First-principles data

1. SrInZn2Ga (Imm2): PET-OMAD-S (machine-learned potential) G_VRH 32.90 GPa, isotropic Young's modulus in the Voigt–Reuss–Hill (VRH) scheme 81.62 GPa, Hill-averaged Poisson ratio 0.240, polycrystalline P-wave velocity 3.906 km/s, transverse acoustic velocity v_T in polycrystalline form 2.284 km/s, θ_D^el 272.4 K